Calculated properties

We ran HSE on a nearest-neighbor Mg_Al–Cl_O pair in α-Al2O3 (space group R-3c) (charge +1, spin 1/2, about C1 symmetry, nucleus: O with 4 Al at 1.89 to 2.08 Å, 2.37 Å from the atom with the most spin) (remark: this charge is never the stable one) and found that its ¹⁷O HFC principal value Aii (lowest in magnitude) is 7.38 MHz, its principal component of A(¹⁷O) with the second-largest magnitude is 7.52 MHz, its ¹⁷O A-tensor eigenvalue of largest magnitude is -119 MHz and its A_iso^core(¹⁷O) is 35.5 MHz.
We ran HSE on the Pd_Zr defect in monoclinic ZrO2 (space group P2_1/c) (charge +2, spin 1, about C1 symmetry, nucleus: O with 3 Zr at 2.06 to 2.14 Å, 4.75 Å from the atom with the most spin) (remark: a lower, rearranged state exists) and found that its ¹⁷O HFC principal value Aii (lowest in magnitude) is 0.95 MHz, its principal component of A(¹⁷O) with the second-largest magnitude is 1.19 MHz, its ¹⁷O A-tensor eigenvalue of largest magnitude is -15.4 MHz and its A_iso^core(¹⁷O) is 4.65 MHz.
When the La_Hf defect in o-HfO2 (space group Pca2_1) (charge 0, spin 1/2, about C1 symmetry, nucleus: O with 3 Hf at 2.04 to 2.14 Å, 4.55 Å from the atom with the most spin) is calculated with HSE (remark: a lower, rearranged state exists; the electron may be partly the host's own), the ¹⁷O HFC principal value Aii (lowest in magnitude) is 0.54 MHz, the principal component of A(¹⁷O) with the second-largest magnitude is 0.62 MHz, the ¹⁷O A-tensor eigenvalue of largest magnitude is -9.19 MHz and the A_iso^core(¹⁷O) is 2.65 MHz.
When a nearest-neighbor S_O–S_O pair in ZnO (charge +1, spin 1/2, about Cs symmetry, nucleus: O with 4 Zn at 1.93 to 1.99 Å, 3.36 Å from the atom with the most spin, mean of 4 alike) is calculated with HSE (remark: this charge is never the stable one), the ¹⁷O HFC principal value Aii (lowest in magnitude) is 0.98 MHz, the principal component of A(¹⁷O) with the second-largest magnitude is 1.11 MHz, the ¹⁷O A-tensor eigenvalue of largest magnitude is -5.16 MHz and the A_iso^core(¹⁷O) is 1.61 MHz.
When a nearest-neighbor Ti_Hf–Si_Hf pair in zircon-type HfSiO4 (charge +1, spin 1/2, about C1 symmetry, nucleus: O with 1 Si at 1.56 Å and 1 Hf at 2.01 Å, 2.63 Å from the atom with the most spin) is calculated with HSE, the ¹⁷O HFC principal value Aii (lowest in magnitude) is 3.19 MHz, the principal component of A(¹⁷O) with the second-largest magnitude is 3.36 MHz, the ¹⁷O A-tensor eigenvalue of largest magnitude is -20.7 MHz and the A_iso^core(¹⁷O) is 6.51 MHz.
When the Pt_Ga defect in beta-Ga2O3 (charge 0, spin 1/2, on the Ga site with 6 O at a mean 2.00 Å, about C1 symmetry, nucleus: O with 2 Ga at 1.84 to 1.95 Å and 1 Pt at 2.02 Å, 2.02 Å from the atom with the most spin) is calculated with HSE, the ¹⁷O HFC principal value Aii (lowest in magnitude) is -9.15 MHz, the principal component of A(¹⁷O) with the second-largest magnitude is -9.48 MHz, the ¹⁷O A-tensor eigenvalue of largest magnitude is -18.4 MHz and the A_iso^core(¹⁷O) is 1.69 MHz.
We ran HSE on a nearest-neighbor Zr_Y–Zr_Y pair in bixbyite Y2O3 (charge -1, spin 1/2, on the Y site with 6 O at a mean 2.28 Å and the Y site with 6 O at a mean 2.28 Å, about C1 symmetry, nucleus: O with 4 Y at 2.24 to 2.34 Å, 4.05 Å from the atom with the most spin) and found that its ¹⁷O HFC principal value Aii (lowest in magnitude) is -7.51 MHz, its principal component of A(¹⁷O) with the second-largest magnitude is -7.63 MHz, its ¹⁷O A-tensor eigenvalue of largest magnitude is -14.3 MHz and its A_iso^core(¹⁷O) is 1.49 MHz.
We ran HSE on a nearest-neighbor Zr_Si–S_O pair in alpha-quartz SiO2 (space group P3_221) (charge +1, spin 1/2, about C1 symmetry, nucleus: O with 2 Si at 1.61 to 1.62 Å, 3.24 Å from the atom with the most spin) and found that its ¹⁷O HFC principal value Aii (lowest in magnitude) is -5.28 MHz, its principal component of A(¹⁷O) with the second-largest magnitude is -5.30 MHz, its ¹⁷O A-tensor eigenvalue of largest magnitude is -11.7 MHz and its A_iso^core(¹⁷O) is 1.46 MHz.